Simulation summary

HSE06 predicts that Ta on Si's site in zinc-blende GeSi (F-43m) (ordered model, charge +1, Ta relaxed off the site, like an interstitial beside a vacancy) (remark: from a small supercell, whose images affect the defect strongly) has a distance from Ta to Si (the nearest Si among the neighbors of Ta and of its starting site) of 2.49 Å, a stretching force constant between Ta and Si (the nearest Si among the neighbors of Ta and of its starting site) of 8.9 eV/Å², a distance from Ta to Si (the 2nd to 3rd nearest Si among the neighbors of Ta and of its starting site) of 2.59 Å, a stretching force constant between Ta and Si (the 2nd to 3rd nearest Si among the neighbors of Ta and of its starting site) of 5.6 eV/Å², a distance from Ta to Ge (the 2 nearest Ge among the neighbors of Ta and of its starting site) of 2.59 Å and a stretching force constant between Ta and Ge (the 2 nearest Ge among the neighbors of Ta and of its starting site) of 6.5 eV/Å².

rev-vdW-DF2 on r2SCAN+rVV10 geometries predicts that the reaction Si-O + H2O → Si-OH + H-O of one molecule with one Si-O bond in organosilicate glass (SiCOH) with one methyl group to three Si (modelled as Si30C10O55H30) (at one 1.62 Å bond picked as typical, with the attacked Si bonded to 4 O, and the leaving O to 2 Si at an angle of 132° to the bond) (remark: barely checked against measurements; the glass is a bond-switching model; probably about 0.2 eV too low, to judge by coupled cluster on molecules) has a transition-state energy (relative to the free gas and the empty glass) of 1.46 eV and an activation barrier (from the molecule's lowest state beside the bond) of 1.88 eV.

r2SCAN-D4//ωB97X-D3(BJ) predicts that the gas-phase electron-impact dissociative ionization Mo(CF3)F5 + e⁻ → F⁺ + Mo(CF3)F4 + 2e⁻ (remark: not checked against measurements) has a thermochemical threshold energy at 0 K of 21.41 eV.

r2SCAN+rVV10 gives layered hexagonal AlN doped with 33.3 cat% In, held flat (clamped to the wurtzite phase's (0001) plane at -3% biaxial strain, one quasi-random Al32In16N48 cell) (remark: not checked against measurements) a lattice constant a of 3.144 Å and a lattice constant c of 5.758 Å.

r2SCAN+rVV10 gives one Ne atom in silicon (amorphous, hydrogenated, 10 at.% H, cell formula H12Si108) (at one cell's bottleneck, in a ring of 8 Si atoms, centred 2.29 Å from the nearest atom of the undisturbed glass, closest contact Ne to Si 2.47 Å) (remark: a learned potential made the glass) a length of the hop over the barrier of 6.1 Å, a largest net move of an atom of the glass in the hop over the barrier of 0.3 Å, a barrier of that single hop from its shallower side (at coarser settings) of 0.58 eV and a barrier of that single hop from its deeper side (at coarser settings) of 1.56 eV.

rev-vdW-DF2//r2SCAN+rVV10 gives the reaction N-H* + N-AlEt2* → (N)2AlEt* + C2H6 (later ligand exchange; following N-H* + AlEt3 → N-AlEt2* + C2H6; the grafted Al is bonded to one N and one NH2 of the surface) on AlN(10-10) surface with every top-layer Al capped by one NH2 and every top-layer N capped by one H (0.93 nm² cell) (remark: not checked against measurements) a reaction energy (to the separated products) of 0.59 eV, a reaction energy (to the separated products, at the best site found) of 0.02 eV, a reaction energy (to the adsorbed products, before desorption) of 0.39 eV and a desorption energy of the gaseous product of 0.20 eV.

ωB97X-D3(BJ) predicts that gaseous InMe2(hfac)⁺ (doublet, cation of: (hexafluoroacetylacetonato)dimethylindium) has a zero-point energy of 3.748 eV.

rev-vdW-DF2 predicts that the surface reaction CHCNC_ads → CHC_ads + CN_ads over Ru(10-15) (remark: this method missed its lab check) has an activation barrier from the adsorbed reactant of 0.62 eV.